Calculated properties

We ran r2SCAN with HSE06 band edges on a silicon dopant on an aluminum site in calcium aluminum phosphide Ca3Al2P4 in C2/c (in the growth limit that most favours this defect) (remark: further charges may be stable) and found that its defect formation energy at the valence band maximum (q = +1) is -0.40 eV and its defect formation energy at the valence band maximum (q = -1) is 3.25 eV.
We ran RPA+ on r2SCAN's orbitals on Ni migration by the interstitial mechanism in InGaAs2 (ordered zinc-blende, charge 0) and found that its Em (3D) is 0.53 eV.
When Mg5SeS4(110) in I4/mmm (top layer Mg5SeS4, then Mg5SeS4, from the bulk band edges) is calculated with HSE06, the IP is 5.8 eV.
When the (101) surface of thorium phosphide ThP2 in Pnma (top layer ThP, then P) is calculated with r2SCAN, the work function Φ is 3.9 eV.
When the (10-10) surface of barium calcium arsenide BaCaAs2 in P-6m2 (top layer Ba, then 2 As, from the bulk band edges) is calculated with r2SCAN+rVV10, the IP is 1.8 eV.
We ran HSE06 on an interstitial hydrogen atom in strontium calcium selenide SrCa2Se3 in P-3m1 and found that its trap level Et − Ev (+/-) is 1.65 eV and its trap depth Ec − Et (+/-) is 1.32 eV.
We ran r2SCAN+rVV10 on the (10-1) surface of indium bismuth telluride In3BiTe in P2_1/m (top layer In, then In and Bi) and found that its tensile surface stress τ averaged over in-plane directions is 0.2 N/m.
We ran r2SCAN on a learned potential's paths on fluorine vacancy migration in Ba2WO3F4 in Cc (ion charge: -1, path: the easiest that leads in all three directions) and found that its Em (3D) is 0.86 eV.
When a fluorine dopant on an oxygen site in orthorhombic bismuth tantalate (lattice site 8e (0.14, 0.7, 0.01), growth environment where the defect forms most readily) is calculated with r2SCAN with HSE06 band edges (remark: further charges may be stable), the E_form (EF at midgap) is -0.62 eV.
When a zinc-on-sulfur antisite defect in 15R-zinc sulfide in R3m (Wyck. 3a, frac. coords. 0 0 0.32) is calculated with r2SCAN with HSE06 band edges (remark: further charges may be stable), the trap level Et − Ev (-/2-) is 3.22 eV and the trap depth Ec − Et (-/2-) is 0.20 eV.
When the (001) surface of magnesium manganese selenide MgMnSe2 in P-4m2 (top layer a half layer of Mg, then Se, from the bulk band edges) is calculated with HSE06, the IP is 7.9 eV.
We ran r2SCAN on a neutral Mo vacancy in CaMo6S8 in R-3 (Mo-rich) and found that its formation energy E_f is 2.6 eV.